Computed values

SevenNet-0 (machine-learned potential) run on monoclinic HfN₄Ti₃ [C2/m, monoclinic], +2.4% biaxial strain in (100), no Poisson relaxation finished: E_strained − E_unstrained = 22.27 meV/atom, half-trace of the in-plane stress tensor (compression negative) = 14.10 GPa
SevenNet-l3i5 (machine-learned potential) run on WMo3 [P2/m], -1.2% uniaxial strain along [001] finished: E_strained − E_unstrained = 1.159 meV/atom, σ_uniaxial (tensile > 0) = -1.907 GPa
PET-OMat-S (machine-learned potential) run on hexagonal AuCuSe₄V₂ [P6̄m2, hexagonal] finished: formation energy from the elements = -0.38 eV/atom
DFT-PBE run on tetragonal AuCuSn [I4/mmm, tetragonal] finished: computed band gap = 0.00 eV
DFT (LDA) run on HfZrS4, sheet finished: VBM depth below vacuum = 6.45 eV
DFT (LDA) run on 1T-HfSe₂ [P3̄m1, trigonal] finished: V/N = 23.3 Å³/atom
revTPSS run on Pb2HfRuO6 [I4/m] finished: magnetization M = 0.20 μ_B/atom
PET-OMAD-S+D3(BJ) (machine-learned potential) run on WSSe [Cm], -1.5% uniaxial strain along [010] finished: V/N = 17.6 Å³/atom
DFT (LDA) run on hexagonal PbSiTi₂ [P6̄m2, hexagonal] finished: near-Fermi-level density of states (DOS, window half-width ≈ 0.2 eV) = 0.583 states/eV per atom, ⟨vF⟩ = 2.788 10⁵ m/s
DFT-PBEsol run on rhombohedral AlInN₂ [R3̄m, rhombohedral], lattice fixed to that of ScInN₂ finished: B0 = 113 GPa
CHGNet 0.3.0 (machine-learned potential) run on tetragonal MoO₆W [P4cc, tetragonal], -1.5% biaxial strain in (100), no Poisson relaxation (remark: without LO-TO splitting) finished: maximum zone-center phonon frequency (no LO-TO splitting) = 986 1/cm
DFT-PBE run on orthorhombic HfN₃TiZr [Imm2, orthorhombic] finished: length of lattice vector a = 3.166 Å, b = 4.480 Å, length of lattice vector c = 9.500 Å, density = 8.863 g/cm3, ⟨dNN⟩ = 2.211 Å, d_min(Ti–first shell) = 2.205 Å